At the WC level, c-ZrO2 (remark: doubtful: it includes the strain energy of another functional's geometry) shows an E − E(Pca21) of 29.32 meV per atom.
According to DFT (r2SCAN), chalcopyrite BeSiN2 has an E − E(Pca21) of -108.7 meV per atom.
According to WC, CoPS (space group Pmn2_1) has an E − E(Pca21) of 14.38 meV per atom.
According to DFT (r2SCAN), CoAsS (space group Pmn2_1) (initial space group: Pmn21) has an E − E(Pca21) of -6.01 meV per atom.